{"formula": "Br2* ⟶ 2 Br* on TaSi2(10-12) with Si termination", "xc": "rev-vdW-DF2", "remark": "this method missed its lab check; the saddle is mainly another motion than the bond's breaking; a reactant or product has no intact minimum", "transition-state energy relative to the gas-phase reactant [eV]": -0.82}
{"formula": "gas-phase dissociative ionization e⁻ + Hf(NMe2)(OEt) → Hf(NMe2)⁺ + OEt + 2 e⁻", "xc": "ωB97M-V//ωB97X-D3(BJ)", "remark": "not checked against measurements; a structure keeps a stray imaginary mode", "thermochemical threshold at 0 K [eV]": 10.97}
{"formula": "3C-silicon carbide", "case": "barium substitutional on silicon (Ba_Si)", "xc": "HSE06", "ε(+/2+) − E_v [eV]": 0.79, "E_c − ε(+/2+) [eV]": 1.44, "ε(0/+) − E_v [eV]": 1.25, "donor ionization energy (0/+) [eV]": 0.98, "acceptor ionization energy (-/0) [eV]": 1.77, "E_c − ε(-/0) [eV]": 0.46}
{"formula": "dissociative ionization of gas-phase MoHF by electron impact to give MoH⁺ + F + 2e⁻", "xc": "ωB97M-V//ωB97X-D3(BJ)", "remark": "not checked against measurements", "thermochemical threshold at 0 K [eV]": 12.57}
{"formula": "clean Ru(0001)", "case": "N atom (bonded to 2 C and Si, and to Ru of the surface) of intact adsorbed trimethyl(pyrrolidino)silane, coverage 0.99 per nm²", "xc": "RPBE ΔSCF on r2SCAN+rVV10 geometries", "remark": "its lab check passed, but had no case like this", "Fermi-referenced N 1s XPS binding energy calibrated to a single measured peak [eV]": 399.06}
{"formula": "amorphous 1:2:1 indium-gallium-zinc oxide", "case": "O atom (bonded to 2 Ga and 1 Zn at 1.83 to 2.28 Å), defect-free, quenched sample 2", "xc": "LAK on r2SCAN geometries", "remark": "such values missed their lab check; a learned potential made the glass; the sign means little, as η is near 1", "¹⁷O quadrupole coupling constant (C_Q) [MHz]": -3.80}
{"formula": "cubic boron arsenide", "sg": "F-43m", "case": "tantalum in an interstitial position (Ta_i), charge +1, no free-carrier scattering, 1e20 defects/cm³", "xc": "PBEsol (partly with r2SCAN force constants) + T-matrix and Boltzmann transport", "remark": "the same calculation in r2SCAN missed its lab check on dopants that give free carriers; from a small supercell, whose images affect the defect strongly", "lattice thermal conductivity at 300 K with defect scattering from force-constant changes only (defect mass neglected) [W/m·K]": 81.9}
{"formula": "α-cristobalite SiO2(101) with 4.9 F per nm²", "case": "etch step (*O)SiF3 + HF(g) + H2O(g) → *OH + H2O(g) + SiF4(g) (HF breaking the last Si-O back bond, with H2O as the proton's relay; once the site has reacted with 2 HF), 1.63 nm² cell", "xc": "HSE06-D3(BJ)//r2SCAN+rVV10", "remark": "r2SCAN+rVV10 missed its lab check on barriers; a higher saddle may lie on the way; the saddle covers only a later part of the step; the saddle covers only part of the step", "transition-state energy relative to the adsorbed products [eV]": 0.77}
{"formula": "a shorted capacitor of wurtzite AlN (0001) between Ru(0001) electrodes", "case": "8 cation planes thick, hcp Ru strained to fit the film, abrupt single-domain model", "xc": "PBEsol with a finer k-mesh on r2SCAN+rVV10 geometries", "remark": "the same calculation in r2SCAN+rVV10 missed its lab check; sensitive to the k-mesh; includes any change in the interface's bonding", "electron barrier change ΔΦ_n upon polarization switching (away from the electrode minus toward it) [eV]": -0.13}
{"formula": "the gas-phase dissociative electron attachment e⁻ + GaH3 → GaH2 + H⁻", "xc": "ωB97M-V//ωB97X-D3(BJ)", "remark": "not checked against measurements", "thermochemical threshold at 0 K [eV]": 2.64}
{"formula": "amorphous In-Zn oxide (In:Zn = 1:2)", "case": "O atom (bonded to 2 In and 2 Zn; 3.60 Å from the defect) at an O vacancy (charge 0; the missing O was bonded to 2 In and 2 Zn; nearest metals Zn at 1.7 Å, In at 1.8 Å, In at 2.1 Å, Zn at 2.9 Å and Zn at 3.5 Å)", "xc": "r2SCAN", "remark": "not checked against measurements; a learned potential made the glass; it may ionize in a larger cell; with the core hole its sign may differ", "initial-state oxygen 1s core-electron binding energy minus its mean value in the film without defects [eV]": 0.11, "O 1s binding energy shift in the initial-state approximation, relative to the same atom without the defect [eV]": -0.04}
{"formula": "a free-standing (011) film of 8 cation layers cut from polar orthorhombic (Pca21) HfO2", "case": "polar axis c, with 1 × (F⁻ added on the positive face and H⁺ added on the negative face) per 37 Å² cell", "xc": "r2SCAN+rVV10", "remark": "not checked against measurements", "longitudinal surface stress along the 5.22 Å edge of the surface cell (negative if compressive) [N/m]": -0.25, "τ_⊥ (surface stress normal to the 5.22 Å cell edge, tension positive) [N/m]": 4.04, "magnitude of the surface shear stress along the 5.22 Å cell edge [N/m]": 0.10}